Calculated properties

[DFT-r2SCAN] F-segregated Ir(111)/wz-AlN(000-1) coincidence interface, N-terminated, 0.77 nm² of interface per solute atom, surface cell ratio 4:3, relative rotation 30°, residual AlN strain 1% / 1% (remark: not checked against measurements; an idealized interface, with no sites tried inside the AlN): segregation energy at the most stable site, relative to a substitutional site in bulk Ir (negative = favorable segregation) = -3.34 eV
[DFT-r2SCAN] Cu at the coherent interface of Ir(111) with Ru(0001), substituting for Ir 1.1 Å from the interface plane, one solute atom per 0.77 nm², matched at 1:1 surface cells, rotated by 0°, Ru strained by 0.5% and 0.5% (remark: not checked against measurements; an idealized interface, with no sites tried inside the Ru): ΔE_seg (bulk Ir substitutional reference, negative = exothermic segregation) = 0.28 eV
[DFT-r2SCAN] tantalum impurity at the CSL Σ9 (114)[1-10] symmetric tilt boundary in fcc iridium, Ir substitutional site, 0.9 Å off the boundary plane, 1 solute/1.25 nm² (remark: this method missed its lab check): ΔE_seg (bulk Ir substitutional reference, negative = exothermic segregation) = -0.58 eV
[RPBE] Ag at the Ir(111)/α-quartz SiO2(0001) coincidence interface with O-terminated SiO2, 0.83 nm² of interface per solute atom, surface cell ratio 13:4, relative rotation 13.9°, residual SiO2 strain -0.4% / -0.4% (remark: not checked against measurements; an idealized interface, with no sites tried inside the SiO2; the partner has distorted): segregation energy at the most stable site, relative to a substitutional site in bulk Ir (negative = favorable segregation) = -1.61 eV
[DFT-r2SCAN] Cu-segregated Ir(111)/Ti(0001) coincidence interface, areal solute density 1/1.02 nm⁻², commensurate 16:13 surface cells, θ = 13.9°, ε(Ti) = 2.7%, 2.7% (remark: not checked against measurements; an idealized interface, with no sites tried inside the Ti; the interface's composition is only metastable; a lower structure may exist): segregation energy at the most stable site, relative to a substitutional site in bulk Ir (negative = favorable segregation) = -0.34 eV
[DFT-r2SCAN] Ti at the coincidence-lattice interface between Ir(111) and Si-terminated 3C-SiC(111), substitutional at the most loosely packed Ir site, 0.77 nm² per solute, 4:3 supercell matching, rotation 30°, in-plane strain in SiC of 1.9% and 1.9% (remark: not checked against measurements; an idealized interface, with no sites tried inside the SiC): ΔE_seg (bulk Ir substitutional reference, negative = exothermic segregation) = -0.19 eV
[DFT-r2SCAN] phosphorus at the coincidence-lattice interface of iridium (111) with the nitrogen-terminated (0001) face of WC-type TaN, most stable interstitial site, solute density one per 1.02 nm², cells matched 16:13 at the surfaces, in-plane twist 13.9°, TaN strains 2.7% and 2.7% (remark: not checked against measurements; an idealized interface, with no sites tried inside the TaN): ΔE_seg (bulk Ir substitutional reference, negative = exothermic segregation) = -2.21 eV
[DFT-r2SCAN] Ta segregant at the coincidence interface between Ir(111) and β-Si3N4(0001), Ir replaced by a solute atom 1.0 Å from the interface, coverage one solute per 1.60 nm², 25 and 3 surface cells matched, relative rotation 30°, Si3N4 strained 3.2% and 3.2% (remark: not checked against measurements; an idealized interface, with no sites tried inside the Si3N4): ΔE_seg (bulk Ir substitutional reference, negative = exothermic segregation) = -0.63 eV